{"compound": "HfO2 (polar orthorhombic, No. 29) doped with Mg and Nb on 6.25% and 12.5% of the cation sites respectively", "system": "fully relaxed, single Hf26Nb4Mg2O64 SQS", "method": "r²SCAN+rVV10", "remark": "not checked against measurements", "Hill bulk modulus [GPa]": 207, "Hill shear modulus [GPa]": 112}
{"compound": "Hf0.5Zr0.5O2 (polar orthorhombic, No. 29) doped with Ca and W on 3.12% and 3.12% of the cation sites respectively", "system": "fully relaxed, single Hf15Zr15CaWO64 SQS", "method": "DFT-PBEsol", "remark": "not checked against measurements", "Hill bulk modulus [GPa]": 201, "Hill shear modulus [GPa]": 103}
{"compound": "Pca2₁ HfO2 with 6.25% La on cation sites and compensating vacancies on 1.56% of O sites, dopants filling adjacent cation planes perpendicular to the b axis in turn", "system": "σ = 0, Hf30La2O63 supercell", "method": "DFT (r2SCAN)", "remark": "not checked against measurements", "Hill bulk modulus [GPa]": 198, "Hill shear modulus [GPa]": 104}
{"compound": "polar orthorhombic (Pca21) ZrO2 with Sc on 3.12% of the cation sites and H on 1.56% of the anion sites", "system": "fully relaxed, single Zr31ScO63H SQS", "method": "DFT-PBEsol", "remark": "not checked against measurements", "Hill bulk modulus [GPa]": 206, "Hill shear modulus [GPa]": 102}
{"compound": "tetragonal (P42/nmc) Hf0.5Zr0.5O2 with La on 12.5% of the cation sites and F on 6.25% of the anion sites", "system": "stress-free, one quasi-random Hf14Zr14La4O60F4 cell", "method": "r²SCAN+rVV10", "remark": "not checked against measurements; the tetragonal cell is distorted, and is tetragonal only on average", "Hill bulk modulus [GPa]": 188, "Hill shear modulus [GPa]": 69}
{"compound": "monoclinic (P21/c) HfO2 with Mg on 3.12% of the cation sites, compensating vacancies on 1.56% of the O sites and uncompensated vacancies on 1.56% of the O sites", "system": "stress-free, one quasi-random Hf31MgO62 cell", "method": "r²SCAN+rVV10", "remark": "not checked against measurements", "Hill bulk modulus [GPa]": 188, "Hill shear modulus [GPa]": 98}
{"compound": "polar orthorhombic (Pca21) Hf0.5Zr0.5O2 with Al on 6.25% of the cation sites and Cl on 3.12% of the anion sites", "system": "stress-free, one quasi-random Hf15Zr15Al2O62Cl2 cell", "method": "DFT (LDA)", "remark": "not checked against measurements; uncertain, as one strain is very soft", "Hill bulk modulus [GPa]": 203, "Hill shear modulus [GPa]": 103}
{"compound": "Pca2_1 Hf0.5Zr0.5O2:(Gd,Si) with 12.5% Gd and 6.25% Si on the cation sublattice and 3.12% charge-compensating V_O on the O sublattice", "system": "fully relaxed, single Hf13Zr13Gd4Si2O62 SQS", "method": "DFT (r2SCAN)", "remark": "not checked against measurements; a more distorted form of the stress-free polar phase is lower", "Hill bulk modulus [GPa]": 172, "Hill shear modulus [GPa]": 83}
{"compound": "polar orthorhombic (Pca21) Hf0.5Zr0.5O2 with C on 1.56% of the anion sites and compensating vacancies on 1.56% of the O sites", "system": "stress-free, one quasi-random Hf16Zr16CO62 cell", "method": "DFT-PBEsol", "remark": "not checked against measurements", "Hill bulk modulus [GPa]": 217, "Hill shear modulus [GPa]": 101}
{"compound": "HfO2 (polar orthorhombic, No. 29) doped with Sr and Nb on 6.25% and 12.5% of the cation sites respectively", "system": "fully relaxed, single Hf26Nb4Sr2O64 SQS", "method": "DFT (r2SCAN)", "remark": "not checked against measurements", "Hill bulk modulus [GPa]": 186, "Hill shear modulus [GPa]": 97}
{"compound": "Sr/Ta co-doped tetragonal HfO2 (P42/nmc) with 3.12% Sr and 6.25% Ta on the cation sites", "system": "fully relaxed, single Hf29Ta2SrO64 SQS", "method": "r²SCAN+rVV10", "remark": "not checked against measurements; the tetragonal cell is distorted, and is tetragonal only on average", "Hill bulk modulus [GPa]": 236, "Hill shear modulus [GPa]": 75}
{"compound": "tetragonal (P42/nmc) HfO2 with Tb on 18.8% of the cation sites and compensating vacancies on 4.69% of the O sites", "system": "stress-free, one quasi-random Hf26Tb6O61 cell", "method": "r²SCAN+rVV10", "remark": "not checked against measurements; the tetragonal cell is distorted, and is tetragonal only on average; nearer to cubic than to tetragonal", "Hill bulk modulus [GPa]": 217, "Hill shear modulus [GPa]": 75}
{"compound": "Al-substituted tetragonal ZrO2 (P42/nmc) at 12.5% of cation sites with compensating vacancies at 3.12% of O sites, in a clustered configuration with the dopants on neighbouring sites", "system": "σ = 0, Zr28Al4O62 supercell", "method": "r²SCAN+rVV10", "remark": "not checked against measurements", "Hill bulk modulus [GPa]": 176, "Hill shear modulus [GPa]": 53}
{"compound": "ZrO2 (polar orthorhombic, No. 29) doped with Si and Sn on 3.12% and 3.12% of the cation sites respectively", "system": "fully relaxed, single Zr30SiSnO64 SQS", "method": "hybrid DFT (HSE06)", "remark": "not checked against measurements", "Hill bulk modulus [GPa]": 179, "Hill shear modulus [GPa]": 90}
{"compound": "polar orthorhombic (Pca21) Hf0.5Zr0.5O2 with Zn on 6.25% of the cation sites and W on 6.25% of the cation sites", "system": "stress-free, one quasi-random Hf14Zr14Zn2W2O64 cell", "method": "DFT (LDA)", "remark": "not checked against measurements", "Hill bulk modulus [GPa]": 215, "Hill shear modulus [GPa]": 103}
{"compound": "polar orthorhombic (Pca21) Hf0.5Zr0.5O2 with Y on 12.5% of the cation sites and F on 6.25% of the anion sites", "system": "fully relaxed, single Hf14Zr14Y4O60F4 SQS", "method": "DFT (LDA)", "remark": "not checked against measurements", "Hill bulk modulus [GPa]": 221, "Hill shear modulus [GPa]": 104}
{"compound": "polar orthorhombic (Pca21) ZrO2 with La on 3.12% of the cation sites and H on 1.56% of the anion sites", "system": "fully relaxed, single Zr31LaO63H SQS", "method": "DFT (r2SCAN)", "remark": "not checked against measurements", "Hill bulk modulus [GPa]": 199, "Hill shear modulus [GPa]": 102}
{"compound": "Hf0.5Zr0.5O2 (polar orthorhombic, No. 29) doped with Al and P on 3.12% and 3.12% of the cation sites respectively", "system": "fully relaxed, single Hf15Zr15AlPO64 SQS", "method": "hybrid DFT (HSE06)", "remark": "not checked against measurements; uncertain, as one strain is very soft", "Hill bulk modulus [GPa]": 172, "Hill shear modulus [GPa]": 84}